DFT results

TaWMo2N2 in P21/m, +1.5% uniaxial strain along [100] by DFT (PBEsol) -> lattice constant a 6.180 Å, b-axis lattice constant 3.027 Å, unit-cell edge length c 7.718 Å, density 13.45 g cm⁻³, average nearest-neighbor distance 2.139 Å, minimum first-shell distance around W 2.166 Å